DFT results

r²SCAN gives GdIrBN in P4/nmm a field gradient Vzz (Ir) of 44.6 ×10²¹ V/m² and a field gradient's asymmetry (Ir) of 0.00.

r²SCAN predicts that Ni$_5$Rh$_4$Ir in C2/m, monoclinic has a field gradient Vzz (Ir) of -3.05 ×10²¹ V/m², a field gradient's asymmetry (Ir) of 0.80, a quadrupole coupling size (Ir) of 60.2 MHz and a highest NQR line (Ir) of 33.1 MHz.

r²SCAN predicts that Ir2NbGa in P4/mmm has a field gradient Vzz (Ir) of 4.64 ×10²¹ V/m², a field gradient's asymmetry (Ir) of 0.00, a quadrupole coupling size (Ir) of 91.6 MHz, a highest NQR line (Ir) of 45.8 MHz and a field gradient Vzz (Nb) of -0.27 ×10²¹ V/m².

r²SCAN gives Mn$_2$FeIr in I$\bar{4}$m2, tetragonal a field gradient Vzz (Ir) of 5.53 ×10²¹ V/m², a field gradient's asymmetry (Ir) of 0.00, a quadrupole coupling size (Ir) of 109 MHz and a highest NQR line (Ir) of 54.5 MHz.

r²SCAN predicts that La5Ni in Cmcm has a field gradient Vzz (Ni) of 5.67 ×10²¹ V/m², a field gradient's asymmetry (Ni) of 0.02, a quadrupole coupling size (Ni) of 22.2 MHz and a highest NQR line (Ni) of 11.1 MHz.

r²SCAN predicts that Nb$_{12}$AuAl$_3$ in Pmmm, orthorhombic has a field gradient Vzz (Au) of 4.87 ×10²¹ V/m², a field gradient's asymmetry (Au) of 0.42, a quadrupole coupling size (Au) of 64.4 MHz and a highest NQR line (Au) of 33.1 MHz.

r²SCAN predicts that Ba$_2$CaPt$_7$B$_2$ in R$\bar{3}$m, rhombohedral has a field gradient Vzz (B) of -0.24 ×10²¹ V/m², a quadrupole coupling size (B) of 0.234 MHz and a highest NQR line (B) of 0.117 MHz.

r²SCAN predicts that FeRuIr$_2$ in P4/mmm, tetragonal has a field gradient Vzz (Ir) of 5.00 ×10²¹ V/m², a field gradient's asymmetry (Ir) of 0.00, a quadrupole coupling size (Ir) of 98.7 MHz and a highest NQR line (Ir) of 49.3 MHz.

r²SCAN gives Zr$_5$PtGa$_2$ in I4/mcm, tetragonal a field gradient Vzz (Pt) of 3.83 ×10²¹ V/m² and a field gradient's asymmetry (Pt) of 0.00.

r²SCAN predicts that RhPt2Ge4 in C2/m has a field gradient Vzz (Pt) of 17.0 ×10²¹ V/m² and a field gradient's asymmetry (Pt) of 0.48.

r²SCAN predicts that PtHg$_2$ in P4/mmm, tetragonal has a field gradient Vzz (Pt) of -8.51 ×10²¹ V/m², a field gradient's asymmetry (Pt) of 0.00, a field gradient Vzz (Hg) of 48.6 ×10²¹ V/m², a field gradient's asymmetry (Hg) of 0.51, a quadrupole coupling size (Hg) of 455 MHz and a highest NQR line (Hg) of 237 MHz.

r²SCAN predicts that RhIr in C2/m, monoclinic has a field gradient Vzz (Ir) of 1.85 ×10²¹ V/m², a field gradient's asymmetry (Ir) of 0.58, a quadrupole coupling size (Ir) of 36.4 MHz and a highest NQR line (Ir) of 19.2 MHz.

r2SCAN+rVV10 predicts that KBiHgBr$_6$ in P312, trigonal has a field gradient Vzz (Hg) of -0.40 ×10²¹ V/m², a field gradient's asymmetry (Hg) of 0.00, a quadrupole coupling size (Hg) of 3.73 MHz and a highest NQR line (Hg) of 1.86 MHz.

r2SCAN+rVV10 predicts that AuSb$_3$ in R$\bar{3}$m, rhombohedral has a field gradient Vzz (Au) of 2.95 ×10²¹ V/m², a field gradient's asymmetry (Au) of 0.00, a quadrupole coupling size (Au) of 39.0 MHz and a highest NQR line (Au) of 19.5 MHz.

r²SCAN predicts that VIrSi in Pnma has a field gradient Vzz (Ir) of -7.28 ×10²¹ V/m² and a field gradient's asymmetry (Ir) of 0.76.

r²SCAN gives CoNiPd6 in P4/mmm a field gradient Vzz (Co) of -1.29 ×10²¹ V/m², a field gradient's asymmetry (Co) of 0.00, a quadrupole coupling size (Co) of 13.1 MHz, a highest NQR line (Co) of 2.80 MHz, a field gradient Vzz (Ni) of 2.64 ×10²¹ V/m² and a field gradient's asymmetry (Ni) of 0.00.

r2SCAN+rVV10 gives HgC$_3$NH$_4$Br$_2$ in P$\bar{1}$, triclinic a field gradient Vzz (Hg) of -39.7 ×10²¹ V/m² and a field gradient's asymmetry (Hg) of 0.29.

r2SCAN+rVV10 predicts that CuAuGa2Te4 in I-42m has a field gradient Vzz (Au) of -1.31 ×10²¹ V/m² and a field gradient's asymmetry (Au) of 0.00.

r²SCAN gives Rh$_2$PtZn$_8$ in Immm, orthorhombic a field gradient Vzz (Pt) of 7.04 ×10²¹ V/m² and a field gradient's asymmetry (Pt) of 0.94.

r2SCAN+rVV10 predicts that Ag$_2$HgGeSe$_3$S in Cm, monoclinic has a field gradient Vzz (Hg) of 26.8 ×10²¹ V/m², a field gradient's asymmetry (Hg) of 0.14, a quadrupole coupling size (Hg) of 251 MHz and a highest NQR line (Hg) of 126 MHz.

r²SCAN gives Pd5Cu4Au4 in I4/m a field gradient Vzz (Au) of 5.67 ×10²¹ V/m², a field gradient's asymmetry (Au) of 0.55, a quadrupole coupling size (Au) of 75.0 MHz and a highest NQR line (Au) of 39.3 MHz.

r²SCAN predicts that Pd$_3$PtB in Immm, orthorhombic has a field gradient Vzz (Pt) of 2.65 ×10²¹ V/m², a field gradient's asymmetry (Pt) of 0.33 and a field gradient's asymmetry (B) of 0.15.

r²SCAN gives IrPdPt in C2/m, monoclinic a field gradient Vzz (Pt) of 1.43 ×10²¹ V/m² and a field gradient's asymmetry (Pt) of 0.49.

r²SCAN predicts that Y$_3$Mg$_3$CuAgAu in P$\bar{6}$, hexagonal has a field gradient Vzz (Au) of 18.1 ×10²¹ V/m², a field gradient's asymmetry (Au) of 0.00, a quadrupole coupling size (Au) of 239 MHz and a highest NQR line (Au) of 119 MHz.